DFT-PBEsol run on NiPt in Pmma, no. 51 finished: current-weighted electron mean free path at room temperature = 18 nm, current spin polarization (majority spin positive) = 65 %
HSE06+SOC run on Cd2Zn2TeSe3 in C2, electrons finished: thermopower at room temperature for a doping level of 1e+18 cm⁻³ = -226 μV K⁻¹, thermopower at room temperature for a doping level of 1e+19 cm⁻³ = -78 μV K⁻¹, thermopower at room temperature for a doping level of 1e+20 cm⁻³ = -21 μV K⁻¹
DFT (r2SCAN) run on CaPO3 in P21/c, at 300 K finished: median speed of the phonons responsible for heat conduction along the easiest heat-flow direction = 2.4 km/s, median heat-carrier lifetime in the most thermally conductive direction = 6.8 ps
DFT (r2SCAN) run on GeSi in C2/m, at 300 K finished: phonon frequency at 50% of cumulative κ_lat (grain size 100 nm) = 94 cm⁻¹, phonon frequency at 90% of cumulative κ_lat (grain size 100 nm) = 166 cm⁻¹
r2SCAN+SOC run on Ag2ZnSiO4 in I-4 (remark: The undoped crystal's own electrons and holes change the coefficient by 10 μV/K or more up to 10¹⁸ per cm³ at 600 K and up to 10¹⁹ at 900 K, and the second set's often at heavier doping and lower temperature too. Those values, of which some even have their sign reversed, hang on the gap, and on giving electrons and holes the same relaxation time. r2SCAN usually makes a gap too narrow. HSE06 gives these bands a gap of 2.06 eV) finished: intrinsic electron or hole concentration at 600 K = 4.5e+16 cm⁻³, intrinsic electron or hole concentration at 900 K = 1.3e+18 cm⁻³
DFT (r2SCAN) run on ordered K0.75Li0.25Si in Pnma, no. 62 finished: square root of the per-axis mean-square displacement (MSD) of K at 0 K = 0.072 Å, square root of the per-axis mean-square displacement (MSD) of Li at 0 K = 0.103 Å, square root of the per-axis mean-square displacement (MSD) of Si at 0 K = 0.063 Å
DFT (r2SCAN) run on huntite-type HoAl3(BO3)4 finished: maximum longitudinal piezoelectric modulus e = 0.94 C m⁻², max. longitudinal piezo coefficient d = 5.5 pC/N, largest shear component of the piezoelectric strain tensor = 12.4 pC/N, absolute value of the hydrostatic piezoelectric modulus d_h = 0.0 pC/N, maximum longitudinal g coefficient = 55.7 mV m/N, square of the maximum thickness-mode electromechanical coupling factor = 2.4 %
DFT (r2SCAN) run on cubic Y2O3, at 300 K finished: phononic part of the thermal conductivity = 13 W/(m·K), lattice thermal conductivity κ_l in the absence of isotopic disorder = 13 W/(m·K), phonon thermal conductivity for a grain size of 100 nm = 6.7 W/(m·K), lattice component of thermal diffusivity = 5.9 mm²/s, C_V per unit volume = 2.24 MJ/(m³ K), C_v-weighted anharmonic phonon linewidth as % of frequency = 1.3 [measured: thermal conductivity = 13.6 W/(m K) (bixbyite, 298 K)]